monoclinic ScAl<sub>7</sub>N<sub>8</sub> [Cm], K dopant on a Sc site (K<sub>Sc</sub>), an ordered alloy | DFT-r2SCAN | distance from the K atom to its nearest neighbour, N (charge -1): 2.25 Å | displacement of the K atom from the lattice site (charge -1): 0.26 Å